r2SCAN meta-GGA run on tetragonal intermetallic Ti₄IrAg (P4/mmm) finished: absorption cross section per particle volume (C_abs/V) for a small sphere immersed in water, 400 to 700 nm = 13 μm²/μm³, absorption cross section per particle volume (C_abs/V) for a small sphere immersed in water, 700 to 1350 nm = 3.4 μm²/μm³
r2SCAN meta-GGA run on hexagonal zirconium palladium silicide ZrPd₆Si₄ (P6̄m2) finished: absorption cross section per particle volume (C_abs/V) for a small sphere immersed in water, 400 to 700 nm = 13 μm²/μm³, absorption cross section per particle volume (C_abs/V) for a small sphere immersed in water, 700 to 1350 nm = 5.3 μm²/μm³
r2SCAN meta-GGA run on hexagonal manganese nickel silicide Mn₂Ni₃Si (P6₃/mmc) finished: absorption cross section per particle volume (C_abs/V) for a small sphere immersed in water, 400 to 700 nm = 14 μm²/μm³, absorption cross section per particle volume (C_abs/V) for a small sphere immersed in water, 700 to 1350 nm = 3.8 μm²/μm³
r2SCAN meta-GGA run on orthorhombic intermetallic EuAg₂ (Imma) finished: absorption cross section per particle volume (C_abs/V) for a small sphere immersed in water, 400 to 700 nm = 30 μm²/μm³, absorption cross section per particle volume (C_abs/V) for a small sphere immersed in water, 700 to 1350 nm = 6.0 μm²/μm³
r2SCAN meta-GGA run on rhombohedral nickel rhodium boride NiRh₃B₃ (R3̄) finished: absorption cross section per particle volume (C_abs/V) for a small sphere immersed in water, 400 to 700 nm = 16 μm²/μm³, absorption cross section per particle volume (C_abs/V) for a small sphere immersed in water, 700 to 1350 nm = 6.1 μm²/μm³
r2SCAN meta-GGA run on tetragonal intermetallic BaCa₂MgRh (P4/mmm) finished: absorption cross section per particle volume (C_abs/V) for a small sphere immersed in water, 400 to 700 nm = 30 μm²/μm³, absorption cross section per particle volume (C_abs/V) for a small sphere immersed in water, 700 to 1350 nm = 8.9 μm²/μm³
r2SCAN meta-GGA run on tetragonal intermetallic Sc₂Pt₉Zn (P4/mmm) finished: absorption cross section per particle volume (C_abs/V) for a small sphere immersed in water, 400 to 700 nm = 8.7 μm²/μm³, absorption cross section per particle volume (C_abs/V) for a small sphere immersed in water, 700 to 1350 nm = 5.1 μm²/μm³
r2SCAN meta-GGA run on tetragonal intermetallic YMg₂Ga₂ (I4/mmm) finished: absorption cross section per particle volume (C_abs/V) for a small sphere immersed in water, 400 to 700 nm = 19 μm²/μm³, absorption cross section per particle volume (C_abs/V) for a small sphere immersed in water, 700 to 1350 nm = 4.4 μm²/μm³
r2SCAN meta-GGA run on cubic intermetallic MnPdZn₂ (Fm3̄m) finished: absorption cross section per particle volume (C_abs/V) for a small sphere immersed in water, 400 to 700 nm = 27 μm²/μm³, absorption cross section per particle volume (C_abs/V) for a small sphere immersed in water, 700 to 1350 nm = 6.2 μm²/μm³
r2SCAN meta-GGA run on Ti6FeZn (I4/mmm) finished: absorption cross section per particle volume (C_abs/V) for a small sphere immersed in water, 400 to 700 nm = 13 μm²/μm³, absorption cross section per particle volume (C_abs/V) for a small sphere immersed in water, 700 to 1350 nm = 4.6 μm²/μm³
r2SCAN meta-GGA run on orthorhombic intermetallic Hf₅ZrIn₆ (Immm) finished: absorption cross section per particle volume (C_abs/V) for a small sphere immersed in water, 400 to 700 nm = 14 μm²/μm³, absorption cross section per particle volume (C_abs/V) for a small sphere immersed in water, 700 to 1350 nm = 6.9 μm²/μm³
r2SCAN meta-GGA run on tetragonal intermetallic ScRhAu₂ (P4/mmm) finished: absorption cross section per particle volume (C_abs/V) for a small sphere immersed in water, 400 to 700 nm = 9.0 μm²/μm³, absorption cross section per particle volume (C_abs/V) for a small sphere immersed in water, 700 to 1350 nm = 1.7 μm²/μm³
r2SCAN meta-GGA run on rhombohedral intermetallic CaAu₂Ga (R3̄m) finished: absorption cross section per particle volume (C_abs/V) for a small sphere immersed in water, 400 to 700 nm = 36 μm²/μm³, absorption cross section per particle volume (C_abs/V) for a small sphere immersed in water, 700 to 1350 nm = 4.5 μm²/μm³
r2SCAN meta-GGA run on monoclinic intermetallic Y₂TiIr₂ (C2/c) finished: absorption cross section per particle volume (C_abs/V) for a small sphere immersed in water, 400 to 700 nm = 14 μm²/μm³, absorption cross section per particle volume (C_abs/V) for a small sphere immersed in water, 700 to 1350 nm = 5.9 μm²/μm³
r2SCAN+rVV10 run on tetragonal gallium bismuth arsenide Ga₂BiAs (I4̄2d) finished: absorption cross section per particle volume (C_abs/V) for a small sphere immersed in water, 400 to 700 nm = 9.6 μm²/μm³, absorption cross section per particle volume (C_abs/V) for a small sphere immersed in water, 700 to 1350 nm = 1.7 μm²/μm³
r2SCAN meta-GGA run on monoclinic magnesium scandium tantalum nitride MgSc₂Ta₃N₆ (C2/m) finished: absorption cross section per particle volume (C_abs/V) for a small sphere immersed in water, 400 to 700 nm = 32 μm²/μm³, absorption cross section per particle volume (C_abs/V) for a small sphere immersed in water, 700 to 1350 nm = 4.7 μm²/μm³
r2SCAN meta-GGA run on tetragonal intermetallic PdPt₅Cu₄ (P4/mmm) finished: absorption cross section per particle volume (C_abs/V) for a small sphere immersed in water, 400 to 700 nm = 17 μm²/μm³, absorption cross section per particle volume (C_abs/V) for a small sphere immersed in water, 700 to 1350 nm = 3.2 μm²/μm³
r2SCAN meta-GGA run on rhombohedral intermetallic Sc₄Pt₃Cu (R3̄m) finished: absorption cross section per particle volume (C_abs/V) for a small sphere immersed in water, 400 to 700 nm = 31 μm²/μm³, absorption cross section per particle volume (C_abs/V) for a small sphere immersed in water, 700 to 1350 nm = 5.6 μm²/μm³
r2SCAN meta-GGA run on SrYAu2Ga4 (Amm2) finished: absorption cross section per particle volume (C_abs/V) for a small sphere immersed in water, 400 to 700 nm = 13 μm²/μm³, absorption cross section per particle volume (C_abs/V) for a small sphere immersed in water, 700 to 1350 nm = 4.1 μm²/μm³
r2SCAN meta-GGA run on orthorhombic intermetallic Sr₄Pt₃Ga (Pmm2) finished: absorption cross section per particle volume (C_abs/V) for a small sphere immersed in water, 400 to 700 nm = 20 μm²/μm³, absorption cross section per particle volume (C_abs/V) for a small sphere immersed in water, 700 to 1350 nm = 8.6 μm²/μm³
r2SCAN meta-GGA run on orthorhombic intermetallic NbRuRhAu (Pmmm) finished: absorption cross section per particle volume (C_abs/V) for a small sphere immersed in water, 400 to 700 nm = 7.2 μm²/μm³, absorption cross section per particle volume (C_abs/V) for a small sphere immersed in water, 700 to 1350 nm = 2.4 μm²/μm³
r2SCAN meta-GGA run on Ca2Ni3Cu4 (Fmmm) finished: absorption cross section per particle volume (C_abs/V) for a small sphere immersed in water, 400 to 700 nm = 22 μm²/μm³, absorption cross section per particle volume (C_abs/V) for a small sphere immersed in water, 700 to 1350 nm = 4.9 μm²/μm³
r2SCAN meta-GGA run on SrAuGe (Pmmm) finished: absorption cross section per particle volume (C_abs/V) for a small sphere immersed in water, 400 to 700 nm = 20 μm²/μm³, absorption cross section per particle volume (C_abs/V) for a small sphere immersed in water, 700 to 1350 nm = 10 μm²/μm³
r2SCAN meta-GGA run on BaPtGe3 (I4mm) finished: absorption cross section per particle volume (C_abs/V) for a small sphere immersed in water, 400 to 700 nm = 14 μm²/μm³, absorption cross section per particle volume (C_abs/V) for a small sphere immersed in water, 700 to 1350 nm = 6.0 μm²/μm³